{"formula": "oxygen-deficient La-doped rutile TiO₂ (2 Ti-site La and 1 O vacancy in 8 f.u.)", "case": "lowest arrangement found, (110) film clamped to the lattice of SnO2, space group P1, the ideal rutile cell's axes a ≤ b, single domain at 0 K and fixed strain", "xc": "DFT (PBEsol)", "remark": "the same calculation in r2SCAN+rVV10 missed its lab check; the rutile cell is probably only metastable; the rutile cell is partly reconstructed; functionals disagree on how polar it is; for one orientation of the dopants; undoped rutile TiO2 comes out much too soft", "smallest principal static dielectric constant ε_s,min": 15.1, "second-largest eigenvalue of the total (electronic + ionic) dielectric tensor": 21.3, "static relative permittivity ε_r (maximum principal value)": 23.3}
{"formula": "rutile TiO2 with 1 Al for Ti and 1 F for O in 8 formula units", "case": "lowest arrangement found, (110) film clamped to the lattice of SnO2, space group P1, the ideal rutile cell's axes a ≤ b, single domain at 0 K and fixed strain", "xc": "DFT-LDA", "remark": "the same calculation in r2SCAN+rVV10 missed its lab check; the cell is polar, so this may be a frozen ferroelectric's response; undoped rutile TiO2 comes out much too soft", "smallest principal static dielectric constant ε_s,min": 36.2, "second-largest eigenvalue of the total (electronic + ionic) dielectric tensor": 40.5, "static relative permittivity ε_r (maximum principal value)": 76.9}
{"formula": "anatase TiO₂ co-doped with 2 La and 1 W on Ti sites per 8 formula units", "case": "lowest arrangement found, stress-free, space group P1, the ideal anatase cell's axes a ≤ b, single domain at 0 K and fixed strain", "xc": "DFT (PBEsol)", "remark": "the same calculation in r2SCAN+rVV10 missed its lab check; the anatase cell is probably only metastable; the anatase cell is partly reconstructed", "smallest principal static dielectric constant ε_s,min": 16.5, "second-largest eigenvalue of the total (electronic + ionic) dielectric tensor": 27.7, "static relative permittivity ε_r (maximum principal value)": 45.4}
{"formula": "rutile-type TiO₂ with 1 Te substituted for Ti per 16 formula units", "case": "stress-free, space group Cm, the ideal rutile cell's axes a ≤ b, single domain at 0 K and fixed strain", "xc": "DFT (PBEsol)", "remark": "the same calculation in r2SCAN+rVV10 missed its lab check; functionals disagree on how polar it is; the cell is polar, so this may be a frozen ferroelectric's response; undoped rutile TiO2 comes out much too soft", "smallest principal static dielectric constant ε_s,min": 187, "second-largest eigenvalue of the total (electronic + ionic) dielectric tensor": 620, "static relative permittivity ε_r (maximum principal value)": 780}